Calculated properties

the gas-phase dissociation TaCl3(OiPr)⁻ → TaCl2(OiPr)⁻ + Cl was studied in ωB97M-V//ωB97X-D3(BJ) (remark: not checked against measurements; spin-contaminated), where its dissociation energy at 0 K equals 5.10 eV.

Within ωB97M-V//ωB97X-D3(BJ), gas-phase fragmentation of the GeF₂Br⁻ anion to GeF₂⁻ and atomic bromine (remark: not checked against measurements) is found to have a dissociation energy at 0 K of 4.08 eV.